Calculated properties

Q: What does MACE-MPA-0 (machine-learned potential) give for Na2OSb2Ti2 (I4/mmm, No. 139) (under biaxial strain of +3.6% in the (110) plane)?
A: The E(ε) − E(0) is 16.95 meV atom⁻¹ and the mean in-plane stress σ_∥ (positive = tensile) is 3.273 GPa.